Calculations on Al3YO6 (space group C2/m) with DFT-LDA yield an electron effective mass of 0.39 m_0.
Calculations on AgCo (space group R-3m) (under uniaxial strain of +2.25% in the [0001] direction) with DFT-LDA yield a net spin moment of 0.8 μB per atom.
With GGA-PBEsol, we obtain for MoWSi4 (space group I4_1/amd) an E_f of -0.5 eV atom⁻¹.
With GGA-PBEsol, we obtain for Nb2Hf3O10 (space group I4/mmm) an electronic density of states near the Fermi level (within about 0.4 eV) of 0.532 states/eV per atom.
Calculations on Sn2CdBaO6 (space group R3) with MACE-MPA-0 (machine-learned potential) yield a bulk modulus B of 96 GPa.
Calculations on NbTaN2 (space group P3m1) with MACE-MPA-0 (machine-learned potential) yield a bulk modulus B of 227 GPa.
Calculations on MoCo (space group Pm-3m) with AM05 yield a calculated band gap E_g of 0.0 eV.
With DFT-LDA, we obtain for Sn2InCuO6 (space group Amm2) an E_f of -1.2 eV atom⁻¹.
With PET-OMat-S (machine-learned potential), we obtain for MgGaInO4 (space group R3m) (ε_biax = -1.5% in the (0001) plane) an elastic strain energy of 4.458 meV/atom and a mean in-plane stress σ_∥ (positive = tensile) of -4.034 GPa.
Calculations on TiMg2SiO6 (space group R3) (under 6 GPa) with GGA-PBE yield a static ε_r of 14.
Calculations on AlGa2BN4 (space group P3m1) with r²SCANh yield a calculated E_g (direct) of 3.753 eV.
Calculations on AlBiScLaO6 (space group R3) (ε = -3.6% along [1-100], all other strain components zero) with GGA-PBE yield an elastic strain energy of 15.04 meV/atom and an axial stress under uniaxial loading (tensile positive) of -9.874 GPa.
With HSE06@PBE, we obtain for Mg3Cd3S4Se2 (space group P3m1) a calculated band gap E_g of 2.1 eV.
With GGA-PBEsol, we obtain for ZnMgY4S8 (space group F-43m) (under uniaxial strain of -0.75% in the [111] direction) an elastic strain energy of 0.359 meV/atom and an axial stress under uniaxial loading (tensile positive) of -0.601 GPa.
With GGA-PBEsol, we obtain for PbZnCu2S4 (space group I-42m) an E_f of -0.4 eV atom⁻¹.
Calculations on CdRbF3 (space group Pm-3m) (cell parameters taken from CsCdF3) with GGA-PBE yield a calculated band gap E_g of 3.1 eV.